Simulation summary

At the DFT-r2SCAN level, ZrIn2Sb (P4mm) shows an average Bader charge of Zr of 1.26 e, an average Bader charge of In of -0.15 e and an average Bader charge of Sb of -0.96 e.

According to r2SCAN+rVV10, AlAsO3 (R-3) has an average Bader charge of Al of 2.60 e, an average Bader charge of As of 1.82 e and an average Bader charge of O of -1.47 e.

At the DFT-r2SCAN level, CaLa3Zn2 (Pmc21) shows an average Bader charge of Ca of 1.18 e, an average Bader charge of La of 0.84 e and an average Bader charge of Zn of -1.86 e.

At the r2SCAN+rVV10 level, Bi8Se9 (R-3m) shows an average Bader charge of Bi of 0.84 e and an average Bader charge of Se of -0.75 e.

At the DFT-r2SCAN level, MoRh5Pt6 (Immm) shows an average Bader charge of Mo of 1.26 e, an average Bader charge of Rh of 0.11 e and an average Bader charge of Pt of -0.30 e.

According to r2SCAN+rVV10, KPbLaBr6 (P-31c) has an average Bader charge of K of 0.86 e, an average Bader charge of Pb of 1.22 e, an average Bader charge of La of 2.02 e and an average Bader charge of Br of -0.68 e.

According to r2SCAN+U, FrK2VO4 (I-42m) has an average Bader charge of Fr of 0.88 e, an average Bader charge of K of 0.85 e, an average Bader charge of V of 2.24 e and an average Bader charge of O of -1.20 e.

According to DFT-r2SCAN, Sc4GeSe3 (I4/mmm) has an average Bader charge of Sc of 1.61 e, an average Bader charge of Ge of -1.94 e and an average Bader charge of Se of -1.50 e.

According to DFT-r2SCAN, Zr3Zn5 (Amm2) has an average Bader charge of Zr of 1.09 e and an average Bader charge of Zn of -0.66 e.

At the r2SCAN+rVV10 level, Na2Pa2ZrSe6 (C2/m) shows an average Bader charge of Na of 0.86 e, an average Bader charge of Pa of 1.96 e, an average Bader charge of Zr of 1.75 e and an average Bader charge of Se of -1.23 e.

According to r2SCAN+rVV10, CH4N5Cl (Cc) has an average Bader charge of C of 1.81 e, an average Bader charge of H of 0.50 e, an average Bader charge of N of -0.61 e and an average Bader charge of Cl of -0.76 e.

At the DFT-r2SCAN level, Y2Ga12Al (P4/nbm) shows an average Bader charge of Y of 1.60 e, an average Bader charge of Ga of -0.37 e and an average Bader charge of Al of 1.27 e.

At the r2SCAN+rVV10 level, C21H16O2S (P1) shows an average Bader charge of C of 0.06 e, an average Bader charge of H of 0.06 e, an average Bader charge of O of -1.16 e and an average Bader charge of S of 0.06 e.

According to r2SCAN+rVV10, As2Se3 (R-3m) has an average Bader charge of As of 0.61 e and an average Bader charge of Se of -0.41 e.

According to DFT-r2SCAN, LiIrSb (P4/nmm) has an average Bader charge of Li of 0.87 e, an average Bader charge of Ir of -0.95 e and an average Bader charge of Sb of 0.08 e.

At the DFT-r2SCAN level, Ca3Mg2Pd3 (P63/mcm) shows an average Bader charge of Ca of 1.27 e, an average Bader charge of Mg of 1.42 e and an average Bader charge of Pd of -2.22 e.

At the DFT-r2SCAN level, U3VSb5 (P63/mcm) shows an average Bader charge of U of 1.41 e, an average Bader charge of V of 0.92 e and an average Bader charge of Sb of -1.03 e.

According to DFT-r2SCAN, MoRu3 (P63/mmc) has an average Bader charge of Mo of 0.83 e and an average Bader charge of Ru of -0.28 e.

At the r2SCAN+U level, K2PbCu(NO2)6 (Fmmm) shows an average Bader charge of K of 0.92 e, an average Bader charge of Pb of 1.45 e, an average Bader charge of Cu of 1.07 e, an average Bader charge of N of 0.48 e and an average Bader charge of O of -0.60 e.

At the DFT-r2SCAN level, HfTaAl6 (P4/mmm) shows an average Bader charge of Hf of 0.68 e, an average Bader charge of Ta of -1.01 e and an average Bader charge of Al of 0.05 e.

According to DFT-r2SCAN, MnPd9Al2 (P4/mmm) has an average Bader charge of Mn of 0.97 e, an average Bader charge of Pd of -0.50 e and an average Bader charge of Al of 1.76 e.

At the DFT-r2SCAN level, Y2NiRhAl (Imm2) shows an average Bader charge of Y of 1.57 e, an average Bader charge of Ni of -1.62 e, an average Bader charge of Rh of -2.22 e and an average Bader charge of Al of 0.70 e.

According to DFT-r2SCAN, Mn4GaAl5 (C2/m) has an average Bader charge of Mn of -0.50 e, an average Bader charge of Ga of -0.43 e and an average Bader charge of Al of 0.48 e.

At the r2SCAN+rVV10 level, C9H17NO4 (P21) shows an average Bader charge of C of 0.34 e, an average Bader charge of H of 0.17 e, an average Bader charge of O of -1.20 e and an average Bader charge of N of -1.11 e.

At the DFT-r2SCAN level, TiRhP (P-62m) shows an average Bader charge of Ti of 1.51 e, an average Bader charge of Rh of -0.58 e and an average Bader charge of P of -0.93 e.

At the DFT-r2SCAN level, cryolite-type K3YF6 (P21/c) shows an average Bader charge of K of 0.90 e, an average Bader charge of Y of 2.36 e and an average Bader charge of F of -0.84 e.

According to DFT-r2SCAN, YScAgZn (F-43m) has an average Bader charge of Y of 1.58 e, an average Bader charge of Sc of 1.47 e, an average Bader charge of Ag of -1.67 e and an average Bader charge of Zn of -1.39 e.

According to DFT-r2SCAN, Ba3Pd8Au (R3m) has an average Bader charge of Ba of 1.21 e, an average Bader charge of Pd of -0.41 e and an average Bader charge of Au of -0.38 e.

According to r2SCAN+rVV10, C6H4AgN3O3 (P21/c) has an average Bader charge of Ag of 0.72 e, an average Bader charge of C of 0.36 e, an average Bader charge of O of -0.57 e, an average Bader charge of N of -0.56 e and an average Bader charge of H of 0.12 e.

At the DFT-r2SCAN level, Hf3TiRh2 (P4mm) shows an average Bader charge of Hf of 0.83 e, an average Bader charge of Ti of 0.99 e and an average Bader charge of Rh of -1.61 e.

According to r2SCAN+U+rVV10, Cs3TlMn2Cl9 (P-3m1) has an average Bader charge of Cs of 0.88 e, an average Bader charge of Tl of 0.99 e, an average Bader charge of Mn of 1.48 e and an average Bader charge of Cl of -0.73 e.

According to DFT-r2SCAN, MnTiN2 (Pnma) has an average Bader charge of Mn of 1.38 e, an average Bader charge of Ti of 1.96 e and an average Bader charge of N of -1.67 e.